Computed values

According to QSGW with the vertex, ordered InAs0.75P0.25 (space group P-43m, No. 215) has a quasiparticle band gap from QSGW including vertex corrections of 0.65 eV and an Eg^dir (QSGW + vertex) of 0.65 eV.
At the r2SCAN meta-GGA level, WSi2P4 (space group R3m, No. 160) shows a cell volume per atom of 19.1 Å³ per atom.
At the r2SCAN meta-GGA level, the (113) surface of Ti2Ge3As (space group Amm2, No. 38) shows a surface formation energy of 0.59 J/m².
According to r2SCAN meta-GGA, Ca3BN3 (space group P4/mmm) has a bulk modulus of 88 GPa.
According to r2SCAN meta-GGA, the (110) surface of Cu2BeSnS4 (space group I-4) (remark: may be polar) has a surface formation energy of 0.61 J/m².
At the r2SCAN meta-GGA level, hardystonite (Ca2ZnSi2O7) shows a computed lowest direct bandgap of 5.02 eV.
At the r2SCAN+rVV10 level, the (001) surface of LaMgNTe (space group P4/nmm, No. 129) shows a surface formation energy of 0.27 J/m².
At the HSE06 hybrid DFT level, CsNbO3 (cesium niobate) (space group P4mm, No. 99) shows a ΔEf of -2.52 eV per atom.